Calculated properties

Within HSE06@PBE, monoclinic silver(I) carbonate is found to have a calculated band gap of 1.80 eV. In experiments on Ag2CO3 (P21/m), the band gap is 2.5 eV (monoclinic). A (010)-oriented surface of InGaAlP3 in No. 44 (film 4.0 angstroms in thickness) was studied in GGA-PBEsol, where its ionization energy equals 5.57 eV. quaternary Heusler VFeCoAl in F-43m was studied in SevenNet-0 (machine-learned potential), where its volume per atom equals 11.8 Å³/atom. Sb substituting for Ti in TiSn2S6 in P-3m1 (1 in 4) was studied in PBE+D3(BJ) (remark: doubtful: the moment doesn't fit the electron count, so bands are partly filled on this k-mesh), where its total spin moment m_s of the cell equals 0.556 μ_B and its maximum atom-resolved spin moment equals 0.054 μ_B. Sn2GeSe6 in P-31m was studied in PBE+D3(BJ), where its lowest zone-center optical phonon frequency (negative if imaginary) equals 48.94 cm⁻¹. A (110)-oriented surface of ZrSnS4 in No. 74 (film 5.1 angstroms in thickness) was studied in optB88-vdW (remark: doubtful: it includes the strain energy of another functional's geometry), where its specific surface energy equals 0.49 J/m². YCBr in No. 12 was studied in r²SCAN, where its DOS near E_F (about ±0.4 eV) equals 0.249 states/eV per atom. The F_i^{0} defect in phosphorus triiodide in No. 148 (32-atom simulation cell) was studied in PBE+D3(BJ), where its displacement d_max of the most displaced host atom equals 1.058 Å. Within PW91, the Li_Hg defect in ordered Cd0.5Hg0.5S in No. 160 (1/7 substitution) is found to have a calculated largest spacing between adjacent energy levels near the Fermi level of 0.550 eV and a calculated energy of the lowest unoccupied state relative to the highest occupied state of 0.000 eV. Within DFT-LDA, ordered Mg0.5Zn0.5S in No. 115 is found to have an energy relative to the composition-weighted average of ZnS and MgS in their F-43m forms of 24.61 meV per atom. A (010)-oriented surface of Sb2STe2 in No. 12 (film 4.1 angstroms in thickness) was studied in revPBE+D3(BJ), where its ionization energy equals 5.13 eV. The V_W^{0} defect in tungstenite (tungsten disulphide) in No. 194 (W-rich chemical potentials, 24 atoms per supercell, biaxial ε_∥ = +2.4% in (0001)) was studied in MACE-MPA-0+D3(BJ) (machine-learned potential), where its formation enthalpy equals 4.65 eV. A (110)-oriented surface of gallium(III) phosphide (film 11.6 angstroms in thickness) was studied in GGA-PBE, where its specific surface energy equals 0.74 J/m². Measurements on it find a surface energy of 1.5 J/m² (single crystal, (110) face, indentation bend fracture). The (11-20) surface of AlBAs2 in R3m (13.0 Å film) was studied in r²SCAN (remark: doubtful: it includes the strain energy of another functional's geometry), where its specific surface energy equals 0.62 J/m². A (010)-oriented surface of RuIr5 in No. 12 (film 4.0 angstroms in thickness) was studied in DFT-LDA, where its calculated band gap equals 0.00 eV. An ultrathin sheet of vanadium disulfide in No. 166 (number of layers: 1) was studied in PBE+D3(BJ), where its mean nearest-neighbour distance equals 2.338 Å, its z_max − z_min of the atomic positions equals 2.955 Å and its a-axis lattice constant equals 3.138 Å. A neutral Cu interstitial in Al3NP2 in C222 (24-atom cell, from the pure elements) was studied in AM05 (remark: doubtful: it includes the strain energy of another functional's geometry), where its formation enthalpy equals 0.71 eV. Within DFT-LDA, the Ti_Nb^{0} defect in TiNbO4 in No. 113 (24-atom simulation cell) (remark: doubtful) is found to have a DOS near E_F (about ±0.4 eV) of 0.450 states/eV per atom. An ultrathin sheet of ordered InTe0.5Se0.5 in No. 160 (2 ML) was studied in MACE-MPA-0+D3(BJ) (machine-learned potential), where its cleavage energy equals 0.31 J/m². Within rVV10, the V_Sn^{0} defect (next to 3 Ge and 1 Si) in ordered Sn0.2Si0.1Ge0.7 in No. 8 (pure-element reservoirs, 30-atom supercell) (remark: doubtful: it includes the strain energy of another functional's geometry) is found to have a formation enthalpy of 1.41 eV. Within PET-OMat-S (machine-learned potential), the (001) surface of gamma-TiCu in P4/nmm (11.9 Å film) is found to have a specific surface energy of 2.38 J/m². Within optB86b-vdW, an ultrathin sheet of zinc tungstate in No. 15 (number of layers: 1) is found to have an ionization energy of 7.83 eV. PtPd3Ge2Si2 in No. 6 was studied in PET-OMat-S (machine-learned potential), where its bulk elastic modulus equals 137 GPa. Within optB86b-vdW, the (10-10) surface of wurtzite GaN in P63mc (8.3 Å film) is found to have an ionization energy of 5.87 eV. Measurements on GaN (P63mc) find an ionisation energy of 7.5 eV (p-type; sum of electron affinity and band gap).